Task: estimate the HSE06 hybrid DFT result for Si DB with Si_2O backbonding near the interface of HfO2/SiO2/Si(001) (0.5 Å into the Si from interface 4, the lower (001) face of Si against SiO2, total charge +1, reaction: Si-H + H on an anion → bare Si + H2) (remark: one path at one site in one model; the reactants have a lower arrangement; this method missed its lab check).
Answer: energy of the initial state with respect to a lone neutral dangling bond, a free H2 molecule and a hole at the Si VBM -0.69 eV

Task: estimate the HISS result for an unsaturated bond on a Si atom bonded to three other Si atoms, close to the interface of Al2O3 on Si(001) (0.9 Å into the Si from interface 1, the upper (001) face of Si against Al2O3, total charge +1, reaction: Si-H + H in a bond of the channel → bare Si + H2) (remark: one path at one site in one model; an end point may not be fully relaxed; the path dips below its start; the same calculation in HSE06 missed its lab check).
Answer: energy of the initial state with respect to a lone neutral dangling bond, a free H2 molecule and a hole at the Si VBM -0.31 eV